First-principles data

r²SCAN+rVV10 gives L12 Fe3Pt [Pm-3m] a near-Fermi-level density of states (DOS, window half-width ≈ 0.2 eV) of 0.974 states/eV per atom, a ⟨v$_{F}$⟩ of 3.099 10⁵ m/s, a spin polarisation near the Fermi level of -69.16 % and a largest on-site spin moment of 2.959 Bohr magnetons. In the lab, it shows an ordered moment of 2.7 μB (Cu3Au type, for Fe, 4.2 K, atomically ordered). DFT (r2SCAN) predicts that Sc$_{2}$SnZn [P4/mmm] (in the unit cell of Sc$_{2}$ZnPb) has a near-Fermi-level density of states (DOS, window half-width ≈ 0.2 eV) of 0.539 states/eV per atom and a ⟨v$_{F}$⟩ of 3.467 10⁵ m/s. DFT-PBE predicts that Mg3Pd3As4 [P-43m] (-0.8% uniaxial strain along [111]) has a near-Fermi-level density of states (DOS, window half-width ≈ 0.2 eV) of 0.534 states/eV per atom. r²SCAN+D3(BJ) predicts that SiYb [Cmcm] has a near-Fermi-level density of states (DOS, window half-width ≈ 0.2 eV) of 0.322 states/eV per atom and a ⟨v$_{F}$⟩ of 3.836 10⁵ m/s. DFT-PBE predicts that PtSi [P6$_{3}$/mmc] has a near-Fermi-level density of states (DOS, window half-width ≈ 0.2 eV) of 0.349 states/eV per atom and a ⟨v$_{F}$⟩ of 8.865 10⁵ m/s. PW91 gives B11 AgTi ((001)-plane biaxial strain: +0.75%) a near-Fermi-level density of states (DOS, window half-width ≈ 0.2 eV) of 0.451 states/eV per atom, an energy relative to the unstrained structure of 0.883 meV/atom and a mean in-plane normal stress in the tension-positive convention of 0.871 GPa. DFT (LDA) gives InGa2As2Bi [P3m1] (on the lattice of InGa2Sb2Bi) a near-Fermi-level density of states (DOS, window half-width ≈ 0.2 eV) of 0.098 states/eV per atom. DFT (r2SCAN) gives CoNiSi$_{2}$ [P4/mmm] (in the unit cell of CoPdSi$_{2}$) a near-Fermi-level density of states (DOS, window half-width ≈ 0.2 eV) of 0.365 states/eV per atom, a ⟨v$_{F}$⟩ of 4.904 10⁵ m/s, a spin polarisation near the Fermi level of -17.05 % and a largest on-site spin moment of 0.913 Bohr magnetons. WC gives Ag$_{2}$Au$_{3}$In$_{2}$Sn$_{3}$ [Pm] a near-Fermi-level density of states (DOS, window half-width ≈ 0.2 eV) of 0.397 states/eV per atom. r²SCAN+D3(BJ)-ATM gives Mo$_{3}$N$_{4}$Zr [P$\bar{3}$m1] a near-Fermi-level density of states (DOS, window half-width ≈ 0.2 eV) of 0.372 states/eV per atom. DFT-PBEsol predicts that Ga$_{3}$In$_{2}$Y$_{3}$ [P$\bar{6}$m2] has a near-Fermi-level density of states (DOS, window half-width ≈ 0.2 eV) of 0.873 states/eV per atom. DFT-PBEsol predicts that F$_{3}$LiTa [P6$_{3}$/mmc] (-2.4% [1$\bar{1}$00] uniaxial strain) has a near-Fermi-level density of states (DOS, window half-width ≈ 0.2 eV) of 0.891 states/eV per atom, an energy relative to the unstrained structure of 0.152 meV/atom and a tension-positive uniaxial stress of -0.098 GPa. DFT-PBE gives cubic O$_{3}$RuSr [Pm$\bar{3}$m] (pressurized to 3 GPa) (remark: not the ground state) a near-Fermi-level density of states (DOS, window half-width ≈ 0.2 eV) of 0.417 states/eV per atom, a spin polarisation near the Fermi level of -7.13 % and a largest on-site spin moment of 1.067 Bohr magnetons. Measurements on O3RuSr (perovskite, Pnma) at ambient pressure find an ordered moment of 1.4 μB (for Ru, neutron diffraction). SCAN predicts that GePt$_{6}$Si$_{2}$ [P$\bar{6}$] (pressurized to 9 GPa) has a near-Fermi-level density of states (DOS, window half-width ≈ 0.2 eV) of 0.197 states/eV per atom. DFT (r2SCAN) gives Ta$_{2}$Ti [P$\bar{3}$m1] a near-Fermi-level density of states (DOS, window half-width ≈ 0.2 eV) of 1.454 states/eV per atom. revTPSS gives Sr2CuO3 [Immm] (+1.5% uniaxial strain along [010], other dimensions held) a near-Fermi-level density of states (DOS, window half-width ≈ 0.2 eV) of 0.118 states/eV per atom. revPBE gives CuTi [R$\bar{3}$m] a near-Fermi-level density of states (DOS, window half-width ≈ 0.2 eV) of 1.084 states/eV per atom and a ⟨v$_{F}$⟩ of 3.457 10⁵ m/s. DFT (LDA) predicts that F$_{2}$Fe [P4$_{2}$/mnm] (+2% [110] uniaxial strain) (remark: not the ground state) has a near-Fermi-level density of states (DOS, window half-width ≈ 0.2 eV) of 0.554 states/eV per atom, a spin polarisation near the Fermi level of -100 % and a largest on-site spin moment of 3.397 Bohr magnetons. When unstrained F2Fe (P42/mnm) is measured, the ordered moment is 4 μB (for Fe, 23 K). DFT-PBEsol predicts that CoNi$_{2}$Pt [C2/m] has a near-Fermi-level density of states (DOS, window half-width ≈ 0.2 eV) of 1.296 states/eV per atom, a ⟨v$_{F}$⟩ of 2.526 10⁵ m/s, a spin polarisation near the Fermi level of -72.06 % and a largest on-site spin moment of 1.797 Bohr magnetons. DFT (r2SCAN) predicts that BiCuF$_{4}$ [Cmmm] (remark: doubtful) has a near-Fermi-level density of states (DOS, window half-width ≈ 0.2 eV) of 0.324 states/eV per atom. DFT (r2SCAN) predicts that Co$_{2}$Ta [Fd$\bar{3}$m] ((111)-plane biaxial strain: -0.5%) has a near-Fermi-level density of states (DOS, window half-width ≈ 0.2 eV) of 0.831 states/eV per atom, a spin polarisation near the Fermi level of 15.01 % and a largest on-site spin moment of 1.433 Bohr magnetons. DFT-PBEsol predicts that AlLi$_{2}$NiO$_{4}$ [C2/m] ((001)-plane biaxial strain: +1.5%) has a near-Fermi-level density of states (DOS, window half-width ≈ 0.2 eV) of 0.211 states/eV per atom, a spin polarisation near the Fermi level of 99.88 %, a largest on-site spin moment of 0.733 Bohr magnetons, an energy relative to the unstrained structure of 2.571 meV/atom and a mean in-plane normal stress in the tension-positive convention of 3.805 GPa. WC predicts that CoCu$_{2}$Ni$_{2}$ [I4/mmm] has a near-Fermi-level density of states (DOS, window half-width ≈ 0.2 eV) of 1.338 states/eV per atom, a spin polarisation near the Fermi level of -73.61 % and a largest on-site spin moment of 1.694 Bohr magnetons. DFT-PBE predicts that ordered Zr$_{0.25}$Ti$_{0.75}$Si [Pm] has a near-Fermi-level density of states (DOS, window half-width ≈ 0.2 eV) of 0.319 states/eV per atom. DFT-PBE gives B2 TiRu [Pm-3m] a near-Fermi-level density of states (DOS, window half-width ≈ 0.2 eV) of 0.273 states/eV per atom, a ⟨v$_{F}$⟩ of 6.339 10⁵ m/s, a G$_{H}$ of 108.9 GPa, a Young's modulus (Voigt–Reuss–Hill average) of 279.6 GPa, a c$_{11}$ of 415.2 GPa and a c$_{12}$ of 115.1 GPa. DFT-PBEsol gives Ta [Fm-3m] a near-Fermi-level density of states (DOS, window half-width ≈ 0.2 eV) of 1.204 states/eV per atom and a ⟨v$_{F}$⟩ of 5.711 10⁵ m/s. DFT (LDA) predicts that ordered VS$_{0.5}$Se$_{1.5}$ [P3m1] (in the unit cell of Nb$_{2}$SSe$_{3}$) has a near-Fermi-level density of states (DOS, window half-width ≈ 0.2 eV) of 0.747 states/eV per atom, a spin polarisation near the Fermi level of -37.25 % and a largest on-site spin moment of 0.721 Bohr magnetons. DFT (LDA) gives Heusler Rh2CuSn [Fm-3m] (+1.2% biaxial strain in the (001) plane) a near-Fermi-level density of states (DOS, window half-width ≈ 0.2 eV) of 0.365 states/eV per atom, a ⟨v$_{F}$⟩ of 5.430 10⁵ m/s, an energy relative to the unstrained structure of 2.329 meV/atom and a mean in-plane normal stress in the tension-positive convention of 2.353 GPa. DFT-PBEsol predicts that Mo$_{3}$Ru$_{4}$Ti [Cmmm] has a near-Fermi-level density of states (DOS, window half-width ≈ 0.2 eV) of 0.625 states/eV per atom. DFT-PBEsol predicts that NbSe$_{4}$V [Cmmm] (+2% (001) biaxial strain, out-of-plane dimension fixed) has a near-Fermi-level density of states (DOS, window half-width ≈ 0.2 eV) of 0.747 states/eV per atom, a spin polarisation near the Fermi level of 19.04 %, a largest on-site spin moment of 0.667 Bohr magnetons, an energy relative to the unstrained structure of 10.92 meV/atom and a mean in-plane normal stress in the tension-positive convention of 3.959 GPa. revPBE gives Hf$_{2}$V [P$\bar{6}$m2] a near-Fermi-level density of states (DOS, window half-width ≈ 0.2 eV) of 1.002 states/eV per atom and a ⟨v$_{F}$⟩ of 2.754 10⁵ m/s. PBE+SOC gives AgCuIn$_{2}$ [P4mm] a near-Fermi-level density of states (DOS, window half-width ≈ 0.2 eV) of 0.381 states/eV per atom and a ⟨v$_{F}$⟩ of 9.684 10⁵ m/s.